Simulation summary

We ran r²SCAN on Sr2Ir5Zn12 (No. 166) and found that its partial DOS of Sr 4d states at EF per eV and Sr atom is 0.87, its partial DOS of Ir 5d states at EF per eV and Ir atom is 0.94 and its partial DOS of Zn 3d states at EF per eV and Zn atom is 0.015.

When NiPdZn2 (No. 123) is calculated with r²SCAN, the partial DOS of Ni 3d states at EF per eV and Ni atom is 0.45, the partial DOS of Pd 4d states at EF per eV and Pd atom is 0.11 and the partial DOS of Zn 3d states at EF per eV and Zn atom is 0.008.

When Mg17AuAl11 (Cm) is calculated with r²SCAN, the partial DOS of Au 5d states at EF per eV and Au atom is 0.064 and the partial DOS of Al 3p states at EF per eV and Al atom is 0.31.

We ran r²SCAN on SrMg8Rh4 (No. 139) and found that its partial DOS of Sr 4d states at EF per eV and Sr atom is 0.57 and its partial DOS of Rh 4d states at EF per eV and Rh atom is 0.47.

We ran r²SCAN on Y5Mg5Fe4Al12Si6 (No. 123) and found that its partial DOS of Y 4d states at EF per eV and Y atom is 0.49, its partial DOS of Fe 3d states at EF per eV and Fe atom is 0.69, its partial DOS of Al 3p states at EF per eV and Al atom is 0.25 and its partial DOS of Si 3p states at EF per eV and Si atom is 0.19.

When La4Ni2Pd5 (No. 10) is calculated with r²SCAN, the partial DOS of La 5d states at EF per eV and La atom is 0.59, the partial DOS of La 4f states at EF per eV and La atom is 0.052, the partial DOS of Ni 3d states at EF per eV and Ni atom is 0.54 and the partial DOS of Pd 4d states at EF per eV and Pd atom is 0.16.

We ran r2SCAN+rVV10 on Ba2PtAu3Sb4 (No. 115) and found that its partial DOS of Ba 5d states at EF per eV and Ba atom is 0.31, its partial DOS of Pt 5d states at EF per eV and Pt atom is 0.44, its partial DOS of Au 5d states at EF per eV and Au atom is 0.12, its partial DOS of Sb 5s states at EF per eV and Sb atom is 0.036 and its partial DOS of Sb 5p states at EF per eV and Sb atom is 0.48.

When Mg3Ni (No. 62) is calculated with r²SCAN, the partial DOS of Ni 3d states at EF per eV and Ni atom is 0.43.